## NiCu2Al2 (space group Cm), (010) surface, 5.3 Å film
vdW-DF3-opt2 results
remark: doubtful: it includes the strain energy of another functional's geometry
surface formation energy: 1.9 J m-2

## orthorhombic VCoGe (100) surface (space group Pnma), 6.0 Å thin film
r²SCAN results
surface formation energy: 2.0 J m-2